Computed values

At the transition-state theory on r2SCAN+rVV10 level, a lone S ad-atom on Ir(111) (remark: this method missed its lab check on barriers) shows a rate per path of hopping in the easiest direction (25 °C) of 7.2 s⁻¹, a rate per path of hopping in the easiest direction (100 °C) of 1800 s⁻¹, a rate per path of hopping in the easiest direction (250 °C) of 1e+06 s⁻¹ and a rate per path of hopping in the easiest direction (400 °C) of 3.4e+07 s⁻¹.